Calculated properties

| compound | space group | theory | remark | energy of mixing ΔE_mix (reference states: RbScZnBr6 and RbScZnCl6, both in space group P312) [meV atom⁻¹] |
|---|---|---|---|---|
| ZnScRbBr3Cl3 | No. 1 | B1WC | doubtful: it includes the strain energy of another functional's geometry | 0.721 |